Calculated properties

At the r2SCAN+U level, the barium dysprosium manganese oxide BaDy2MnO5 (space group #62) (T = 300 K) shows a lattice thermal conductivity of 3.3 W m-1 K-1, an isotopically pure lattice thermal conductivity of 3.3 W m-1 K-1, a κ_ph with boundary scattering for 100 nm grains of 2.4 W m-1 K-1, a phonon thermal diffusivity of 1.3 mm²/s, a C_V/V of 2.48 MJ/(m³ K) and a heat-capacity-weighted anharmonic linewidth-to-frequency ratio in percent of 2.9. At the DFT-HSE06 level, the calcium gallium aluminum oxide Ca2GaAlO5 (space group #46) shows an optical dielectric constant of 3.28, an optical refractive index of 1.81, an optical birefringence of 0.051, a below-bandgap Fresnel reflectance of 0.083 and an electronic contribution to the polarizability of 10.7 Å³ per formula unit. According to DFT-r2SCAN, zirconium(IV) molybdate (space group #12) has a Fröhlich effective mass for holes of 2.6 m₀ and a Fröhlich effective mass for electrons of 1.2 m₀. At the DFT-HSE06 level, Ba2CaOSb2Sr (space group #71) shows an optical dielectric constant of 7.48, an optical refractive index of 2.73, an optical birefringence of 0.214, a below-bandgap Fresnel reflectance of 0.216 and an electronic contribution to the polarizability of 35.8 Å³ per formula unit. According to r2SCAN + spin-orbit coupling, holes in strontium metatantalate (space group #12) has a S (600 K, doping 1e+18 cm⁻³) of 803 uV/K, a S (600 K, doping 1e+19 cm⁻³) of 605 uV/K, a S (600 K, doping 1e+20 cm⁻³) of 408 uV/K and a S (600 K, doping 1e+21 cm⁻³) of 222 uV/K. According to DFT-r2SCAN, LaScS3 (space group Pnma) has a root-mean-square displacement of La along one axis at 298 K of 0.090 Å, a root-mean-square displacement of Sc along one axis at 298 K of 0.085 Å and a root-mean-square displacement of S along one axis at 298 K of 0.086 Å. According to DFT-r2SCAN, Cl3La2N (space group #72) has an optical dielectric constant of 4.08, an optical refractive index of 2.02, an optical birefringence of 0.101, a below-bandgap Fresnel reflectance of 0.114, an electronic contribution to the polarizability of 17.9 Å³ per formula unit and a wavenumber of the highest-lying longitudinal polar phonon of 549 cm-1. According to r2SCAN + spin-orbit coupling, Cd2Se3TeZn2 (space group #5) has an undoped thermopower at 600 K with ∇T along the direction of best electrical conduction of -657 uV/K, an undoped thermopower at 900 K with ∇T along the direction of best electrical conduction of -447 uV/K, a thermoelectric power of the undoped crystal along its second-best conducting axis at 600 K of -725 uV/K, a thermoelectric power of the undoped crystal along its second-best conducting axis at 900 K of -476 uV/K, an undoped Seebeck coefficient along the third-best conducting direction at 600 K of -785 uV/K and an undoped Seebeck coefficient along the third-best conducting direction at 900 K of -506 uV/K. At the DFT-r2SCAN level, SrLaGaO4 (space group I4mm) shows a root-mean-square displacement of Sr along one axis at 0 K of 0.038 Å, a root-mean-square displacement of La along one axis at 0 K of 0.034 Å, a root-mean-square displacement of Ga along one axis at 0 K of 0.036 Å and a root-mean-square displacement of O along one axis at 0 K of 0.060 Å. According to r2SCAN and r2SCAN+rVV10, AsIn3Se3 (space group #31) has an optical dielectric constant of 7.93, an ionic permittivity of 4.43, an optical refractive index of 2.82, an optical birefringence of 0.062, a below-bandgap Fresnel reflectance of 0.227 and an electronic contribution to the polarizability of 34.0 Å³ per formula unit. According to HSE06 + spin-orbit coupling, holes in In2PSb (space group #122) has a S (600 K, doping 1e+18 cm⁻³) of 530 uV/K, a S (600 K, doping 1e+19 cm⁻³) of 338 uV/K, a S (600 K, doping 1e+20 cm⁻³) of 171 uV/K and a S (600 K, doping 1e+21 cm⁻³) of 68 uV/K. According to DFT-r2SCAN, the magnesium tungsten nitride Mg3WN3 (space group #63) (T = 600 K) has a lattice thermal conductivity of 5.4 W m-1 K-1, an isotopically pure lattice thermal conductivity of 5.4 W m-1 K-1, a κ_ph with boundary scattering for 100 nm grains of 3.8 W m-1 K-1, a phonon thermal diffusivity of 1.6 mm²/s, a C_V/V of 3.33 MJ/(m³ K) and a heat-capacity-weighted anharmonic linewidth-to-frequency ratio in percent of 3.1. At the DFT-r2SCAN level, Ba2CuO2Se (space group #123) (T = 300 K) shows a cubic anharmonicity of the forces at classical thermal amplitudes as a percentage of the harmonic term of 18, a four-phonon percentage of the total scattering rate of heat-carrying phonons of 7 and a tunnelling contribution as a percentage of thermal conductivity of 3. According to r2SCAN+rVV10, CdI2-type titanium(IV) telluride (T = 300 K) has a cubic anharmonicity of the forces at classical thermal amplitudes as a percentage of the harmonic term of 18, a four-phonon percentage of the total scattering rate of heat-carrying phonons of 4 and a tunnelling contribution as a percentage of thermal conductivity of 1. According to DFT-r2SCAN, ditantalum pentoxide (space group #63) has a c_V(298 K) of 0.290 J g⁻¹ K⁻¹. At the r2SCAN + spin-orbit coupling level, the lanthanum palladium scandium telluride LaPdScTe3 (space group #11) (remark: The undoped crystal's own electrons and holes change the coefficient by 10 μV/K or more up to 10²⁰ per cm³ at 300 K, up to 10²⁰ at 600 K and up to 10²⁰ at 900 K, and the second set's often at heavier doping and lower temperature too. Those values, of which some even have their sign reversed, hang on the overlap, and on giving electrons and holes the same relaxation time. r2SCAN can close a real gap. HSE06 gives these bands no gap) shows a S_undoped(300 K) with DOS scattering of -20 uV/K, a S_undoped(600 K) with DOS scattering of -23 uV/K and a S_undoped(900 K) with DOS scattering of -25 uV/K.